DFT results

Compound & System & Functional & Remark & Result \\
\hline
oxygen vacancy near the a-ZrO$_{2}$/a-SiO$_{2}$ interface & within a-ZrO$_{2}$, 2.0 Å beyond interface 2, first shell of 3 Zr & HISS & one site in one model; the glass itself may hold the carrier; a lower structure may be missing; the same calculation in HSE06 missed its lab check & trap energy E$_{T}$ − E$_{V}$ for the +2/0 transition, with respect to the a-ZrO$_{2}$ valence band 5.43 eV \\
O interstitial near the amorphous ZrO$_{2}$/amorphous Al$_{2}$O$_{3}$ interface & in Al$_{2}$O$_{3}$ (amorphous), d = 1.5 Å from interface 1, bonded neighbours 1 Al + 3 Zr and 3 Al + 1 Zr in charge states +2 and -2, respectively & TASK & one site in one model; the glass itself may hold the carrier; includes a wider rearrangement of the stack; not converged with the cell's size; the same calculation in HSE06 missed its lab check & trap energy E$_{T}$ − E$_{V}$ for the 0/-2 transition, with respect to the a-ZrO$_{2}$ valence band 0.60 eV \\